DFT results

ring-C6 adsorbed on Mo(110), ring-C6: a ring of bare carbon atoms / rev-vdW-DF2 / shortest C–Mo bond length between adsorbate and surface: 2.19 Å / length of the C–C bond in the adsorbed state: 1.46 Å